HSE06 predicts that magnesium incorporated on the zirconium sublattice paired with an oxygen vacancy in m-ZrO2 (charge +1, spin 1/2, on the O site with 3 Zr at a mean 2.09 Å, about C1 symmetry, nucleus: Zr with 7 O at 2.09 to 2.34 Å, 3.9 Å from the atom with the most spin) (remark: this charge is never the stable one; the isotropic part is numerically unsure by about 3 MHz; the isotropic part lacks core polarization) has an isotropic ⁹¹Zr hyperfine coupling a of 1.15 MHz.